Simulation summary

compound, system, method, remark, C_Q (e²qQ/h) of ⁷¹Ga [MHz]
low-density amorphous structure of InGaZnO4 at 4.75 grams per cubic centimetre, "Ga atom (bonded to 5 O; to 4 O without the defect; 2.75 Å from the defect) at an O vacancy (charge +2; the missing O was bonded to 1 In and 2 Ga; nearest metals In at 2.0 Å, Ga at 2.7 Å, Ga at 3.0 Å, Ga at 3.2 Å and Ga at 3.7 Å)", LAK on r²SCAN geometries, such values missed their lab check; a learned potential made the glass; includes a lasting rearrangement of the glass, -15.1